Calculated properties

a shorted capacitor of polar (Pca21) Hf0.5Zr0.5O2 (001) between W(110) electrodes, 8 cation planes thick, ordered alloy, bcc W strained to fit the film, abrupt single-domain model, polarization counted from cubic fluorite, with 1/2 O added and 1/2 H added for each outermost cation at its top interface, at the bottom electrode by r²SCAN+rVV10 (remark: this method missed its lab check; includes any change in the interface's bonding) => ΔΦB for electrons (P away from electrode − P toward electrode) -0.50 eV, eff. screening length -0.038 Å